Simulation summary

(010) Sc4CP2 surface in Pbam, No. 55, 5.2 Å thick layer
functional: LDA
WF: 3.34 eV